| Crystal | Space group | Theory | Remark | Energy of the lowest plasmon for the best-conducting or the mean polarisation [eV] |
|---|---|---|---|---|
| Sr3YIr8 | R3m, rhombohedral | r2SCAN, for the best-conducting or the mean polarisation | above a zero of ε1 at 0.53 eV that is too damped to count | 22.32 |